With PET-MAD (a learned potential), we obtain for the tungsten (110) surface with adsorbed O from an O2 exposure of 10 × 10⁻⁶ Torr·s at 300 K an adsorption energy of the last O atoms of -4.42 eV and a mean O adsorption energy of -4.79 eV.

With r²SCAN (VASP), we obtain for oxygen on Ru(0001), after 3 L of O2 at 300 K an adsorption energy of the last O atoms of -3.03 eV and a mean O adsorption energy of -2.99 eV.